DFT results

MoCo3Si5 (I-4m2, No. 119), nickel at the cobalt position (next to 8 Si), substitution level 1/12 by SevenNet-0 (machine-learned potential) → substitution energy 0.04 eV
ordered Zr0.5Ti0.5GeO4 (P2, No. 3), palladium at the germanium position (site 1 of 2), substitution level 1/4 by DFT-LDA (remark: doubtful: it includes the strain energy of another functional's geometry) → substitution energy 4.36 eV
Ta2CrB2 (P4/mbm), Ti substituting for Cr, 1 in 6 by SevenNet-l3i5 (machine-learned potential) → substitution energy 0.02 eV
PbCdSn2Se4 (P2/m, No. 10), chlorine at the selenium position (next to 1 Cd, 2 Pb and 3 Sn), substitution level 1/16 by HSE06 hybrid DFT (remark: doubtful: it includes the strain energy of another functional's geometry) → substitution energy -0.16 eV
L10 manganese aluminum, arsenic at the aluminum position, substitution level 1/16 by r2SCAN+rVV10 → substitution energy 0.69 eV
Ga4Al3As7 (Imm2, No. 44), phosphorus at the arsenic position (site 4 of 7), substitution level 1/14 by r2SCAN meta-GGA → substitution energy -0.09 eV
CaZnHf2N4 (Cmcm, No. 63), lithium at the zinc position, substitution level 1/4 by r2SCAN meta-GGA → substitution energy -0.18 eV
Sc2RuNi (Fm-3m, No. 225), magnesium at the scandium position, substitution level 1/16 by MACE-MPA-0 (machine-learned potential) → substitution energy 0.96 eV
TaNb2W4Mo (Pmmm), Zr substituting for Nb, 1 in 8 by DFT (PBEsol) → substitution energy 0.58 eV
infinite-layer CaCuO2, fluorine at the oxygen position, substitution level 1/16 by DFT (PBEsol) → substitution energy -1.21 eV
VNbO4 (P2/c, No. 13), nitrogen at the oxygen position (next to 2 Nb and 1 V), substitution level 1/16 by r2SCAN+rVV10 (remark: doubtful: it includes the strain energy of another functional's geometry) → substitution energy 3.38 eV
B2 VRu, rhenium at the vanadium position, substitution level 1/16 by DFT (PBEsol) → substitution energy 1.01 eV
Ta (elemental tantalum) (Im-3m, No. 229), substitutional chromium, substitution level 1/32 by SOGGA → substitution energy 0.40 eV
Cd2SSe (P-4m2), Br substituting for Se, 1 in 8 by DFT-LDA (remark: doubtful: it includes the strain energy of another functional's geometry) → substitution energy 0.16 eV
NaAgF6 (R-3, No. 148), potassium at the sodium position, substitution level 1/4 by DFT (PBEsol) → substitution energy -0.34 eV
Sr2CaRuO6 (P2_1/c, No. 14), bismuth at the ruthenium position, substitution level 1/4 by DFT-LDA (remark: doubtful: it includes the strain energy of another functional's geometry) → substitution energy 1.74 eV
FePd7 (Fm-3m, No. 225), nickel at the iron position, substitution level 1/4 by HSE06 hybrid DFT → substitution energy 1.04 eV
Ba2Ga3Al4Ge (P-4m2, No. 115), copper at the germanium position, substitution level 1/4 by HSE06 hybrid DFT → substitution energy 0.29 eV
Mo2Ru3Ni3 (P-6m2, No. 187), silver at the ruthenium position, substitution level 1/9 by r2SCAN+rVV10+SOC (remark: doubtful: it includes the strain energy of another functional's geometry) → substitution energy 1.52 eV
Cu2HfAs2 (P-3m1, No. 164), silicon at the arsenic position, substitution level 1/18 by MS1 (remark: doubtful: it includes the strain energy of another functional's geometry) → substitution energy 0.58 eV
Ta2CrB6 (P6/mmm), C substituting for B (site 1 of 2), 1 in 24 by HSE06 hybrid DFT → substitution energy 3.15 eV
CaPd2PAs (I4mm, No. 107), bismuth at the arsenic position, substitution level 1/9 by HSE06 hybrid DFT (remark: doubtful: it includes the strain energy of another functional's geometry) → substitution energy 1.13 eV
InSbTe2 (R3m, No. 160), selenium at the tellurium position (site 1 of 2), substitution level 1/14 by LAK (remark: doubtful: it includes the strain energy of another functional's geometry) → substitution energy -0.39 eV
TaNbRu5Co (P4/mmm, No. 123), iron at the cobalt position, substitution level 1/4 by DFT (PBEsol) → substitution energy 0.22 eV
InGaAl2O6 (R3m), Pb substituting for In, 1 in 4 by r2SCAN meta-GGA → substitution energy 3.50 eV
AlB2-type titanium diboride (P6/mmm, No. 191), lithium at the titanium position, substitution level 1/8 by MACE-MPA-0 (machine-learned potential) → substitution energy 3.13 eV
Sc3CoIn (P6_3/mmc, No. 194), rhodium at the cobalt position, substitution level 1/6 by DFT-LDA (remark: doubtful: it includes the strain energy of another functional's geometry) → substitution energy -0.57 eV
Hf2TaS4Se2 (P-3m1, No. 164), chlorine at the sulfur position (site 2 of 2), substitution level 1/16 by HSE06+D3(BJ) (remark: doubtful: it includes the strain energy of another functional's geometry) → substitution energy 0.33 eV
Cs2Ag2TiS4 (P4_2/mcm, No. 132), antimony at the titanium position, substitution level 1/4 by DFT (PBEsol) → substitution energy 5.14 eV
FeB (iron monoboride) (Cmcm, No. 63), beryllium at the iron position, substitution level 1/12 by r2SCAN meta-GGA → substitution energy 1.02 eV
InSn3 (I4/mmm, No. 139), lead at the indium position, substitution level 1/8 by MACE-MPA-0 (machine-learned potential) (remark: doubtful: it relaxed to a cell whose proportions differ from the given one's by over 8%) → substitution energy 0.04 eV
GeCu2O4 (Fddd, No. 70), molybdenum at the germanium position, substitution level 1/4 by BEEF-vdW (remark: doubtful: it includes the strain energy of another functional's geometry) → substitution energy -1.81 eV